Task: estimate the r²SCAN result for tetragonal BaAg$_{2}$InSe$_{4}$ in I$\bar{4}$2m.
Answer: density of states within about 0.2 eV of the Fermi energy 0.330 states/eV per atom

Task: estimate the r2SCAN+D3(BJ)-ATM+SOC result for a (10$\bar{1}$0)-oriented surface of hexagonal La$_{3}$AuGa$_{3}$Ge$_{2}$ in P$\bar{6}$2m (12.6 Å film).
Answer: density of states within about 0.2 eV of the Fermi energy 0.383 states/eV per atom